DFT results

At the GGA-PBEsol level, Cs2NaYCl6 [P4/mmm] (at 8 GPa) (remark: doubtful) shows a hole mass (harmonic mean over directions) of 2.273 m_e.
At the GGA-PBEsol level, TiMo [R-3m] shows a formation energy of 0.17 eV/atom.
According to GGA-PBEsol, HfTiN₂ [#187] (remark: doubtful) has a mean Fermi velocity of 4.360 10⁵ m/s.
At the PET-OMat-S (machine-learned potential) level, NbNi₉Zn₂ [#123] shows a lowest optical phonon at the zone centre (negative if imaginary) of 99.91 cm⁻¹.